According to r²SCAN, HfGeS in P4/nmm, tetragonal has an interband part of Im ε(ω) at a photon energy of 0.5 eV of 14, an interband part of Im ε(ω) at a photon energy of 0.75 eV of 4.3, an interband part of Im ε(ω) at a photon energy of 1 eV of 6.5, an interband part of Im ε(ω) at a photon energy of 1.25 eV of 8.3, an interband part of Im ε(ω) at a photon energy of 1.5 eV of 12 and an interband part of Im ε(ω) at a photon energy of 2 eV of 13.